Calculated properties

ZnCd4In2S8 [I-4m2] by r²SCAN → volume 24.7 Å³/atom
Mg2AgAlTe4 [I-42m] by PET-OMAD-S (machine-learned potential) → volume 31.6 Å³/atom
SnGeO4 [I-4m2], -0.8% biaxial strain in the (001) plane by evGW@r2SCAN → theoretical smallest direct gap 4.828 eV
CaIn2Se4 [I422] by HLE17 → theoretical smallest direct gap 2.183 eV